Calculated properties

r2SCAN+rVV10 predicts that a surface P atom (bonded to 3 In, and to Ti of the adsorbate; 0.3 Å below the adsorbate-free surface's top heavy atom) beside the adsorbed product of the step TiCl4 → TiCl3* + Cl* on clean (110) surface of InP (surface coverage 0.68 nm⁻²) (remark: the product may have lower forms) has a shortest P–In bond length of 2.59 Å, a longest P–In bond length of 2.70 Å and a bond length between surface P and adsorbate Ti of 2.34 Å.